First-principles data

According to rev-vdW-DF2, the transition state for H diffusion into Al-terminated Al₃Ta(110) (H areal density 1.4 nm⁻², path endpoints: lowest-energy sites on the surface and up to 2.15 Å below it) has a largest displacement of a host atom of 0.33 Å and a strain energy of the host lattice of 0.38 eV.

According to r2SCAN+rVV10, a single W adatom on free-standing pristine monolayer 1H-WSe₂ under 2% biaxial tensile strain (remark: this method missed its lab check; the top is a crossing of two electronic states) has an energy relative to the free atom (at the transition state for passing through) of -0.96 eV and an energy relative to bulk W (at the transition state for passing through) of 7.40 eV.

According to harmonic transition-state theory on rev-vdW-DF2, the reaction Mo(CH2CHCH)* → Mo* + CH2CHCH* on Mo(110) (remark: this method missed its lab check on barriers) has a log10 of the forward rate constant in s⁻¹ (200 °C) of 8.4, a log10 of the forward rate constant in s⁻¹ (300 °C) of 9.1, a log10 of the forward rate constant in s⁻¹ (400 °C) of 9.5 and a log10 of the backward rate constant in s⁻¹ (300 °C, per site at unit coverages) of 6.8.

At the rev-vdW-DF2//r2SCAN+rVV10 level, the reaction Ru(EtCp)(dmpd) → Ru(dmpd)* + EtCp* (Ru(EtCp)(dmpd) = (2,4-dimethylpentadienyl)(ethylcyclopentadienyl)ruthenium) at a full inhibitor layer of trimethoxy(propyl)silane (bound by Si(nPr)(OMe)3 → SiC5H13O2* + CH3O*; 1.7 per nm²) on clean TiN(100) surface (1.78 nm² of surface per supercell) (remark: not checked against measurements; from a constrained structure, not a true saddle) shows a transition-state energy (relative to the separated reactants) of 2.97 eV and a shift of the transition-state energy by the inhibitor (inhibited less uninhibited surface, each at its best site) of 2.35 eV.

According to optB86b-vdW on r2SCAN geometries, vacancy-mediated Co diffusion in scandium trialuminide [Pm3̄m, cubic] (Al-site species + V_Al pair, chemical-potential range cut off by elemental precipitation or spontaneous vacancies, stability against other compounds not imposed) (remark: the same calculation in r2SCAN missed its lab check; diffusion in real samples may be far faster) has an activation energy of diffusion with equilibrium vacancies (Al-rich) of 2.97 eV and an activation energy of diffusion with equilibrium vacancies (Sc-rich) of 2.33 eV.

According to optB88-vdW//r2SCAN+rVV10, the reaction Ru(C6H6)(chd) → Ru(C6H6)* + chd (Ru(C6H6)(chd) = (benzene)(1,3-cyclohexadiene)ruthenium) at a full inhibitor layer of acetic acid (bound by AcOH + OH* → C2H3O2* + H2O; 3.4 per nm²) on amorphous SiO₂ film surface with an areal OH density of 4.1/nm² (1.45 nm² of surface per supercell) (remark: not checked against measurements; one patch of a glass that a learned potential made; the separated products may be too high; the slab has a lower form) has a reaction energy (from the separated reactants to the separated products) of 2.46 eV.

At the PBEsol ΔSCF on r2SCAN+rVV10 geometries level, a C atom (bonded to H and 2 C, and to W of the surface) of intact adsorbed acetylacetone (enol) on pristine W(110) (surface coverage 0.88 nm⁻²) (remark: its lab check passed, but had no case like this) shows a core-level C 1s binding energy (from the Fermi level, calibrated to one measured line) of 284.23 eV.

According to HSE06 on r2SCAN geometries, InAs (F-43m) with S on 3.7% of the As sites (6.6×10²⁰ cm⁻³) (periodic array of neutral dopants, at the undoped r2SCAN+rVV10 lattice, no spin-orbit coupling) (remark: not checked against measurements) has a band velocity relative to the undoped band's (corrected for the array's band folding, at the Fermi surface) of 0.98, a spectral weight kept by the unfolded band (at the Fermi surface) of 90 %, a share of the band on S (at the Fermi surface) of 2.8 % and a share of the band on the replaced atom before doping (at the Fermi surface) of 1.5 %.